Computed values

| Crystal | Space group | Case | Theory | Remark | Result |
|---|---|---|---|---|---|
| GaN | P63mc | gallium recoil atom, wurtzite structure, bonded to 4 N, 192-atom cell at 0 K, kicked along [-0.52 1 -0.48 0.13], 41° from pointing at a bonded neighbour, on a line that passes 0.5 Å from the Ga atom 3.2 Å ahead | r2SCAN molecular dynamics | not checked against measurements | threshold displacement energy for any permanent damage 44.8 eV; threshold displacement energy for Frenkel pair formation (not necessarily involving the struck atom) 44.8 eV |
| Sb2Te3 | - | recoiling Te atom, tetradymite structure, bonded to 6 Sb, 140-atom cell at 0 K, at r2SCAN+rVV10's lattice, kicked about 3° off the line of one of its bonds, towards that neighbour, 3° from pointing at a bonded neighbour, 132° from the c axis, on a line that passes 0.2 Å from the Sb atom 3.2 Å ahead | r2SCAN molecular dynamics | not checked against measurements | threshold displacement energy for any permanent damage 8.69 eV |
| Si2N2O | - | nitrogen recoil atom, sinoite structure, axes c < b < a, bonded to 3 Si, 200-atom cell at 0 K, kicked along [0.24 -0.08 -1], 35° from pointing at a bonded neighbour, on a line that passes 1.0 Å from the Si atom 1.4 Å ahead | r2SCAN molecular dynamics | this method missed its lab check in oxides | threshold displacement energy for any permanent damage 19.7 eV; threshold displacement energy for Frenkel pair formation (not necessarily involving the struck atom) 23.7 eV |